DFT results

Compound  Space group  Case  Method  Result  expt.
theta-Al2O3  -  -  HSE06  min. O–1NN distance 1.753 Å; distance from O to its farthest first-shell neighbor 1.999 Å  -
Li2MgSiS4  I-4  (001)-plane biaxial strain: +2%, cell clamped out of plane  HSE06  calculated electronic band gap 4.56 eV  -
CSi4  Imm2  -  MS-PBEl  calculated electronic band gap 0.00 eV  Si0.8C0.2 (alloy, amorphous): band gap 2.0 eV (film, plasma-deposited from SiH4 and C2H4)
Al6N2P3As  P3m1  2 GPa  HSE06  calculated electronic band gap 0.19 eV  -